Simulation summary

the reaction Ir(MeCp)(chd)* + O* → Ir(cyclo[C(CH2)CHCHCHCH])(chd)* + OH* on Ir(211) precovered with 7.7 O per nm², 1.82 nm² cell, chd: 1,3-cyclohexadiene | harmonic transition-state theory on RPBE//rev-vdW-DF2 (remark: an adsorbate's ring lies on the surface, and has nearly left its metal; an adsorbed state may be short-lived; the barrier may be too low, as DFT didn't follow the whole path; may be too fast, as any rise to the separated fragments isn't counted) | base-10 logarithm of the per-site forward rate constant in s⁻¹ at 200 °C and unit coverages 3.1 | base-10 logarithm of the per-site forward rate constant in s⁻¹ at 300 °C and unit coverages 4.7 | base-10 logarithm of the per-site forward rate constant in s⁻¹ at 400 °C and unit coverages 5.8
reaction cyclo[C(CH2CH3)(Si)CHCHCHCH]* → (EtCp)* + Si* on Co/Si-terminated CoSi2(110) | harmonic transition-state theory on optB88-vdW//rev-vdW-DF2 (remark: the same calculation in rev-vdW-DF2 missed its lab check on barriers) | log10 k_fwd (s⁻¹) at 200 °C 6.6 | log10 k_fwd (s⁻¹) at 300 °C 7.7 | log10 k_fwd (s⁻¹) at 400 °C 8.4 | log10 k_b (s⁻¹ per site, unit coverages) at 300 °C 7.6
reaction MoO2(acac)2* → MoO2(acac)* + acac* on Mo(321) precovered with 5.4 Al per nm², 1.67 nm² cell, acac: acetylacetonate | harmonic transition-state theory on r2SCAN+rVV10//rev-vdW-DF2 (remark: the same calculation in rev-vdW-DF2 missed its lab check on clean surfaces' barriers; the barrier may be too high, as the path starts above the reactants' lowest state; may be too fast, as any rise to the separated fragments isn't counted) | log10 k_fwd (s⁻¹) at 200 °C 0.2 | log10 k_fwd (s⁻¹) at 300 °C 2.8 | log10 k_fwd (s⁻¹) at 400 °C 4.5 | log10 of the fraction of gas-phase collisions with the surface that lead to reaction at 300 °C 0.0
the reaction NH3* → NH2* + H* on Ru(10-15) precovered with 8.9 NH per nm², 1.35 nm² cell | harmonic transition-state theory on RPBE//rev-vdW-DF2 | log10 k_fwd (s⁻¹) at 200 °C 2.1 | log10 k_fwd (s⁻¹) at 300 °C 4.2 | log10 k_fwd (s⁻¹) at 400 °C 5.7 | log10 k_b (s⁻¹ per site, unit coverages) at 300 °C 0.4 | log10(reaction probability per collision from the gas) at 300 °C, site blocking by the layer ignored -13.0
AlH–Br bond-breaking step AlHBr* → AlH* + Br* on Al-terminated D023-ZrAl3(110) | harmonic transition-state theory on optB88-vdW//rev-vdW-DF2 (remark: the same calculation in rev-vdW-DF2 missed its lab check on barriers) | log10 k_fwd (s⁻¹) at 200 °C 11.3 | log10 k_fwd (s⁻¹) at 300 °C 11.6 | log10 k_fwd (s⁻¹) at 400 °C 11.8 | log10 k_b (s⁻¹ per site, unit coverages) at 300 °C 10.7
surface step C2H5* + O* → CH3CH* + OH* on the (100) face of rhodium | harmonic transition-state theory on rev-vdW-DF2 (remark: this method missed its lab check on barriers) | base-10 logarithm of the per-site forward rate constant in s⁻¹ at 200 °C and unit coverages 4.6 | base-10 logarithm of the per-site forward rate constant in s⁻¹ at 300 °C and unit coverages 5.9 | base-10 logarithm of the per-site forward rate constant in s⁻¹ at 400 °C and unit coverages 6.9 | log10 k_b (s⁻¹ per site, unit coverages) at 300 °C 3.1
elementary step Al(CH2CHCH2)I2* + * → Al(CH2CHCH2)I* + I* on Ni2Al3(10-11) with Al termination | harmonic transition-state theory on r2SCAN+rVV10//rev-vdW-DF2 (remark: the same calculation in rev-vdW-DF2 missed its lab check on barriers) | log10 k_fwd (s⁻¹) at 200 °C 8.5 | log10 k_fwd (s⁻¹) at 300 °C 9.4 | log10 k_fwd (s⁻¹) at 400 °C 10.1 | log10 k_b (s⁻¹ per site, unit coverages) at 300 °C 4.9 | log10 of the fraction of gas-phase collisions with the surface that lead to reaction at 300 °C 0.0
reaction Ni(dmap)2* → Ni(dmap)* + dmap* on Al/Ni-terminated NiAl(110) precovered with 11.0 H per nm², 1.64 nm² cell, dmap: 1-dimethylamino-2-propoxide | harmonic transition-state theory on r2SCAN+rVV10//rev-vdW-DF2 (remark: the same calculation in rev-vdW-DF2 missed its lab check on clean surfaces' barriers; the barrier may be far too high, as the path may not begin at the reactant's lowest pose; the saddle has no imaginary mode on a rigid slab; the surface itself rearranges; a lower path may have been missed; DFT didn't follow the whole path; may be too fast, as any rise to the separated fragments isn't counted) | log10 k_fwd (s⁻¹) at 200 °C -0.2 | log10 k_fwd (s⁻¹) at 300 °C 2.1 | log10 k_fwd (s⁻¹) at 400 °C 3.7
the reaction cyclo[C(CH)CHCHCHCH]* → cyclo[CCHCHCHCH]* + CH* on Si-terminated HfSi(210) (axes b < c < a) | harmonic transition-state theory on rev-vdW-DF2 (remark: this method missed its lab check on barriers) | log10 k_fwd (s⁻¹) at 200 °C -2.6 | log10 k_fwd (s⁻¹) at 300 °C 0.2 | log10 k_fwd (s⁻¹) at 400 °C 2.1 | log10 k_b (s⁻¹ per site, unit coverages) at 300 °C -3.0
TiF3–F bond-breaking step TiF4* → TiF3* + F* on Al-terminated Al3Ti(110) with 5.7 C2H5 nm⁻² preadsorbed, in-plane cell area 1.4 nm² | harmonic transition-state theory on r2SCAN+rVV10//rev-vdW-DF2 (remark: the same calculation in rev-vdW-DF2 missed its lab check on clean surfaces' barriers; the surface itself rearranges; the layer rearranges into a higher form than its reference, and a lower one may exist; an adsorbed state may be short-lived; the barrier may be too high, as the path starts above the reactants' lowest state; the saddle has no imaginary mode on a rigid slab; may be too fast, as any rise to the separated fragments isn't counted) | log10 k_fwd (s⁻¹) at 200 °C 5.9 | log10 k_fwd (s⁻¹) at 300 °C 7.1 | log10 k_fwd (s⁻¹) at 400 °C 7.9
reaction MoBr4* + Si* → MoBr3* + SiBr* on Si-terminated tetragonal MoSi2(112) precovered with 16.9 Si per nm², in-plane cell area 1.24 nm² | harmonic transition-state theory on r2SCAN+rVV10//rev-vdW-DF2 (remark: the same calculation in rev-vdW-DF2 missed its lab check on clean surfaces' barriers; the surface itself rearranges; the layer rearranges into a lower form than its reference; an adsorbed state may be short-lived; the layer has a lower arrangement that the search missed; may be too fast, as any rise to the separated fragments isn't counted) | base-10 logarithm of the per-site forward rate constant in s⁻¹ at 200 °C and unit coverages 9.2 | base-10 logarithm of the per-site forward rate constant in s⁻¹ at 300 °C and unit coverages 9.8 | base-10 logarithm of the per-site forward rate constant in s⁻¹ at 400 °C and unit coverages 10.2
surface step SiCl2N(C(CH3)(NCH3))(CH3)* → SiClN(C(CH3)(NCH3))(CH3)* + Cl* on the Ni/Si-terminated NiSi(010) surface (axes b < a < c) | harmonic transition-state theory on r2SCAN+rVV10//rev-vdW-DF2 (remark: the same calculation in rev-vdW-DF2 missed its lab check on barriers) | log10 k_fwd (s⁻¹) at 200 °C 11.6 | log10 k_fwd (s⁻¹) at 300 °C 11.8 | log10 k_fwd (s⁻¹) at 400 °C 12.0 | log10 k_b (s⁻¹ per site, unit coverages) at 300 °C 6.7
AlH(CH3)2Cl* → AlH(CH3)2* + Cl*, Al/Cu-terminated θ-CuAl2(101) | harmonic transition-state theory on RPBE//rev-vdW-DF2 (remark: a bond is so stretched that an adsorbate may be little more than its pieces) | log10 k_fwd (s⁻¹) at 200 °C 9.6 | log10 k_fwd (s⁻¹) at 300 °C 10.2 | log10 k_fwd (s⁻¹) at 400 °C 10.5
Hf(NH2)F4(a) → HfF4(a) + NH2(a), HfN(100), Hf/N termination | harmonic transition-state theory on optB88-vdW//rev-vdW-DF2 (remark: the same calculation in rev-vdW-DF2 missed its lab check on barriers) | log10 k_fwd (s⁻¹) at 200 °C -1.2 | log10 k_fwd (s⁻¹) at 300 °C 1.2 | log10 k_fwd (s⁻¹) at 400 °C 3.0 | log10 k_b (s⁻¹ per site, unit coverages) at 300 °C 10.1
reaction Co(tmeda)(CH3)Cl* → Co(tmeda)Cl* + CH3* on Co(0001), tmeda: tetramethylethylenediamine | harmonic transition-state theory on r2SCAN+rVV10//rev-vdW-DF2 (remark: the same calculation in rev-vdW-DF2 missed its lab check on barriers; only an estimate, as no saddle converged) | log10 k_fwd (s⁻¹) at 200 °C 7.0 | log10 k_fwd (s⁻¹) at 300 °C 7.9 | log10 k_fwd (s⁻¹) at 400 °C 8.6
reaction Ta(CH3C(CH2)(CH3)N)(N(CH3)2)3* → Ta(N(CH3)2)3* + CH3C(CH2)(CH3)N* on N-terminated ε-TaN(10-11) | harmonic transition-state theory on optB88-vdW//rev-vdW-DF2 (remark: the same calculation in rev-vdW-DF2 missed its lab check on barriers) | log10 k_fwd (s⁻¹) at 200 °C -3.6 | log10 k_fwd (s⁻¹) at 300 °C -0.8 | log10 k_fwd (s⁻¹) at 400 °C 1.3 | log10 k_b (s⁻¹ per site, unit coverages) at 300 °C -11.7
reaction SiH3Cl* → SiH2Cl* + H* on Si-terminated C54-TiSi2(111) precovered with 3.9 (Cp) per nm², in-plane cell area 1.82 nm² | harmonic transition-state theory on RPBE//rev-vdW-DF2 (remark: the layer has a lower arrangement that the search missed; the barrier may be too high, as the path starts above the reactants' lowest state; the path may rise further; only an estimate, as no saddle converged; the reactant is unbound in this method, so this means little) | log10 k_fwd (s⁻¹) at 200 °C -0.3 | log10 k_fwd (s⁻¹) at 300 °C 1.7 | log10 k_fwd (s⁻¹) at 400 °C 3.0
elementary step CH3C(CH3)NCCH2* → CH3CCH3* + CH2CN* over Al/Cu-terminated η2-CuAl(001) with lattice axes ordered b < c < a | harmonic transition-state theory on RPBE//rev-vdW-DF2 | log10 k_fwd (s⁻¹) at 200 °C 0.9 | log10 k_fwd (s⁻¹) at 300 °C 3.0 | log10 k_fwd (s⁻¹) at 400 °C 4.5 | log10 k_b (s⁻¹ per site, unit coverages) at 300 °C 0.1
dissociation of adsorbed SiCl4 into adsorbed SiCl3 and Cl on Co/Si-terminated CoSi(100) with 20.5 preadsorbed Co atoms per nm², in-plane cell area 1.17 nm² | harmonic transition-state theory on RPBE//rev-vdW-DF2 (remark: may be too fast, as any rise to the separated fragments isn't counted; further bonds break past the saddle; the reactant is unbound in this method, so this means little) | log10 k_fwd (s⁻¹) at 200 °C 6.5 | log10 k_fwd (s⁻¹) at 300 °C 7.5 | log10 k_fwd (s⁻¹) at 400 °C 8.3
Ta(CH3)3Cl2* dissociation into Ta(CH2)(CH3)2Cl2* and H* on Si-terminated TaSi2(10-12) with 17.7 preadsorbed Ta atoms per nm², in-plane cell area 1.53 nm² | harmonic transition-state theory on RPBE//rev-vdW-DF2 (remark: the surface itself rearranges; it may split as it lands; the layer has a lower arrangement that the search missed; may be too fast, as any rise to the separated fragments isn't counted) | log10 k_fwd (s⁻¹) at 200 °C 10.5 | log10 k_fwd (s⁻¹) at 300 °C 11.2 | log10 k_fwd (s⁻¹) at 400 °C 11.8
reaction HBr* → Br* + H* on Al-terminated Al3Ta(110) precovered with 7.2 Br per nm², in-plane cell area 1.4 nm² | harmonic transition-state theory on r2SCAN+rVV10//rev-vdW-DF2 (remark: the same calculation in rev-vdW-DF2 missed its lab check on clean surfaces' barriers; the surface itself rearranges; the layer has a lower arrangement that the search missed; may include a further rebuilding of the surface; the saddle is mainly another motion than the bond's breaking) | log10 k_fwd (s⁻¹) at 200 °C 9.0 | log10 k_fwd (s⁻¹) at 300 °C 9.5 | log10 k_fwd (s⁻¹) at 400 °C 9.8
SiHCl3* dissociation into SiCl3* and H* on Si-terminated Mo3Si(110) with 8.9 preadsorbed C atoms per nm², in-plane cell area 1.35 nm² | harmonic transition-state theory on r2SCAN+rVV10//rev-vdW-DF2 (remark: the same calculation in rev-vdW-DF2 missed its lab check on clean surfaces' barriers; the surface itself rearranges; may include a further rebuilding of the surface) | log10 k_fwd (s⁻¹) at 200 °C 5.6 | log10 k_fwd (s⁻¹) at 300 °C 6.8 | log10 k_fwd (s⁻¹) at 400 °C 7.6
the reaction WOF4* → WF4* + O* on Si-terminated tetragonal WSi2(112) precovered with 14.5 Si per nm², 1.24 nm² cell | harmonic transition-state theory on r2SCAN+rVV10//rev-vdW-DF2 (remark: the same calculation in rev-vdW-DF2 missed its lab check on clean surfaces' barriers; an adsorbed state may be short-lived; the search may have missed a lower arrangement of the layer; only an estimate, as no saddle converged; may be too fast, as any rise to the separated fragments isn't counted) | log10 k_fwd (s⁻¹) at 200 °C 8.7 | log10 k_fwd (s⁻¹) at 300 °C 9.2 | log10 k_fwd (s⁻¹) at 400 °C 9.6
the reaction cyclo[C(CH3)N(CH3)SiHN(CH3)]* → SiHN(C(CH3)(NCH3))(CH3)* on Ni(111) | harmonic transition-state theory on optB88-vdW//rev-vdW-DF2 (remark: the same calculation in rev-vdW-DF2 missed its lab check on barriers; a lower path, on which other bonds change too, may exist) | log10 k_fwd (s⁻¹) at 200 °C 10.0 | log10 k_fwd (s⁻¹) at 300 °C 10.5 | log10 k_fwd (s⁻¹) at 400 °C 10.8 | log₁₀ of the backward rate constant k_b (s⁻¹) at 300 °C 6.9
loss of one O atom from adsorbed CH3NC(CH3)(O)O to the Cu(111) surface, leaving CH3NC(CH3)O* and O* | harmonic transition-state theory on RPBE//rev-vdW-DF2 | log10 k_fwd (s⁻¹) at 200 °C 12.3 | log10 k_fwd (s⁻¹) at 300 °C 12.4 | log10 k_fwd (s⁻¹) at 400 °C 12.5 | log10 k_b (s⁻¹ per site, unit coverages) at 300 °C -2.3